* 2-manganese tetraphosphide: r2SCAN heat of formation -0.35 eV/atom
* Co21GaHfB6 (Fm-3m), random alloy: r2SCAN heat of formation -0.17 eV/atom
* ZnTi<sub>2</sub>C (P6<sub>3</sub>/mmc): r2SCAN heat of formation -0.62 eV/atom
* BaSi<sub>2</sub>O<sub>2</sub>N<sub>2</sub> (Pbcn): r2SCAN heat of formation -2.29 eV/atom
* Zr<sub>2.5</sub>Ti<sub>2.5</sub>Si<sub>3</sub> (P6<sub>3</sub>/mcm), randomly mixed alloy: r2SCAN heat of formation -0.78 eV/atom
* WCaBa<sub>2</sub>N<sub>4</sub> (Fddd): r2SCAN heat of formation -1.20 eV/atom
* CaMo<sub>x</sub>Mn<sub>1−x</sub>O<sub>3</sub> (x = 0.5) (Pnma), randomly mixed alloy: r²SCAN+U heat of formation -2.62 eV/atom
* Gd0.5Y1.5BiO2 (I4/mmm), random alloy: r2SCAN heat of formation -2.92 eV/atom
* Sr<sub>2</sub>CoB<sub>2</sub>O<sub>6</sub> (C2/m): r²SCAN+U heat of formation -2.78 eV/atom
* Nb<sub>x</sub>Ta<sub>1−x</sub>S<sub>2</sub> (x = 0.25) (P6<sub>3</sub>/mmc), randomly mixed alloy: r²SCAN+rVV10 heat of formation -1.22 eV/atom
* Ir<sub>2</sub>FeSr<sub>6</sub>O<sub>12</sub> (C2/m): r2SCAN heat of formation -2.32 eV/atom
* TaIr<sub>2.25</sub>Co<sub>0.75</sub> (Pm-3m), randomly mixed alloy: r2SCAN heat of formation -0.57 eV/atom
* Ta5Si0.75Ga2.25 (I4/mcm), random alloy: r2SCAN heat of formation -0.42 eV/atom
* (V<sub>x</sub>Rh<sub>1−x</sub>)<sub>2</sub>O<sub>3</sub> (x = 0.25) (R-3c), randomly mixed alloy: r²SCAN+U heat of formation -1.36 eV/atom
* TiCa<sub>4</sub>N<sub>4</sub> (P-1): r2SCAN heat of formation -1.35 eV/atom
* BaZr<sub>x</sub>Ti<sub>1−x</sub>O<sub>3</sub> (x = 0.476) (Pm-3m), randomly mixed alloy: r2SCAN heat of formation -3.49 eV/atom
* Cu<sub>2</sub>MgSiSeS<sub>3</sub> (Pmn2<sub>1</sub>), randomly mixed alloy: r2SCAN heat of formation -0.79 eV/atom
* YO (yttrium(II) oxide) (P-3m1): r²SCAN+rVV10 heat of formation -3.19 eV/atom
* Fe<sub>2</sub>GeO<sub>4</sub> (iron(II) orthogermanate) (I4<sub>1</sub>/a): r²SCAN+U heat of formation -1.72 eV/atom
* GaSe<sub>1−x</sub>S<sub>x</sub> (x = 0.625) (P6<sub>3</sub>/mmc), randomly mixed alloy: r²SCAN+rVV10 heat of formation -0.73 eV/atom
* CdSe<sub>1−x</sub>S<sub>x</sub> (x = 0.886) (F-43m), randomly mixed alloy: r²SCAN+rVV10 heat of formation -0.78 eV/atom
* Nb<sub>4</sub>Sr<sub>3</sub>O<sub>12</sub> (Im-3): r2SCAN heat of formation -3.12 eV/atom
* GaSr<sub>2</sub>O<sub>3</sub>Br (P4/nmm): r²SCAN+rVV10 heat of formation -2.69 eV/atom
* triclinic cupric tungstate: r2SCAN heat of formation -1.79 eV/atom [experiment: formation enthalpy = -1.9088 eV/atom (298 K)]
* Ca<sub>x</sub>Y<sub>1−x</sub>VO<sub>3</sub> (x = 0.375) (Pnma), randomly mixed alloy: r²SCAN+U heat of formation -3.16 eV/atom
* Sb<sub>2</sub>Si<sub>3</sub>O<sub>9</sub> (P6<sub>3</sub>/m): r²SCAN+rVV10 heat of formation -2.49 eV/atom
* CdMg<sub>3</sub>Te<sub>4</sub> (P-4m2): r²SCAN+rVV10 heat of formation -0.90 eV/atom
* Sn<sub>7</sub>Ru<sub>3</sub> (Im-3m): r2SCAN heat of formation -0.17 eV/atom
* CaV<sub>x</sub>Zr<sub>1−x</sub>O<sub>3</sub> (x = 0.375) (Pnma), randomly mixed alloy: r²SCAN+U heat of formation -3.38 eV/atom
* V<sub>1−x</sub>Fe<sub>x</sub> (x = 0.5) (Im-3m), randomly mixed alloy: r2SCAN heat of formation -0.04 eV/atom
* Bi<sub>2</sub>Ba<sub>3</sub>O<sub>7</sub> (I4/mmm): r2SCAN heat of formation -2.12 eV/atom
* C<sub>6</sub>H<sub>5</sub>Ag<sub>2</sub>BrO<sub>5</sub>S (P2<sub>1</sub>/c): r²SCAN+rVV10 heat of formation -0.43 eV/atom